Computed values

A neutral Ba vacancy in BaMnSb2 (I4/mmm) (Ba-rich) was studied in r2SCAN+rVV10 (remark: Another defect let the crystal relax to a form that is 7 meV per atom lower, so the crystal may be unstable, though in a metal so small a gain may come from the sampling of k-points), where its formation energy before relaxation equals 4.49 eV and its total magnetic moment change ΔM equals 0.0 μB. The (100) surface plane of tetragonal TaNb2Ir intermetallic (P4_2/mmc) (terminated by Nb over Ta2Ir and, on the other side, terminated by Nb2Ir over Nb) was studied in r2SCAN, where its average surface energy of the two slab faces equals 2.84 J/m² and its mean tensile surface stress τ (in-plane average) equals 3.4 N/m. Within r2SCAN, In in dilute solid solution in tetragonal dimolybdenum nitride (remark: it replaces Mo) is found to have a dissolution enthalpy under solute-saturated conditions of 1.71 eV and a change in volume on solute incorporation of 5.3 Å³ per solute atom. Within r2SCAN with HSE06 band edges, As on Si's site in 24R-SiC (R3m) (site 3a at 0 0 0.46, in the growth that favours it most) is found to have a charge-state +1 formation energy (EF at the VB maximum) of 0.07 eV and a charge-state 0 formation energy (EF at the VB maximum) of 2.61 eV. Al on Hf's site next to Sn on Hf's site in monoclinic HfO2 (P21/c) was studied in PBE0, where its association energy (isolated defects minus complex) for (Al_{Hf}–Sn_{Hf}) (q = 0) formed from Al_{Hf} (q = 0) + Sn_{Hf} (q = 0) equals 0.07 eV, its association energy (isolated defects minus complex) for (Al_{Hf}–Sn_{Hf}) (q = -1) formed from Al_{Hf} (q = -1) + Sn_{Hf} (q = 0) equals 0.09 eV and its association energy (isolated defects minus complex) for (Al_{Hf}–Sn_{Hf}) (q = -3) formed from Al_{Hf} (q = -1) + Sn_{Hf} (q = -2) equals 0.24 eV. hexagonal tungsten molybdenum sulfide W3MoS8 (P-6m2) was studied in r2SCAN+rVV10, where its volume per atom equals 18.1 Å^3/atom. A Cl_{S} center in monoclinic AsS2 (P2_1) (on the 2a site, fractional coordinates 0.32, 0.51, 0.44) was studied in HSE06, where its transition level (-1/+1) above Ev equals 1.14 eV and its transition level (-1/+1) below Ec equals 0.92 eV. the monoclinic CaTe2O5 (100) surface (P2_1/c) (terminated by O over Te, from the bulk band edges) was studied in HSE06, where its valence band maximum below the vacuum level equals 7.60 eV.